Computed values

When O at the Σ7 (321)[-111] symmetric tilt grain boundary in bcc W (interstitial, 5.32 solute atoms per nm²) is calculated with r2SCAN meta-GGA (remark: the solute changed the boundary's structure), the shortest oxygen-tungsten distance is 2.08 angstrom, the Bader charge on the oxygen solute is -1.24 e and the increase in normal expansion over the pure, solute-free grain boundary is 0.30 angstrom.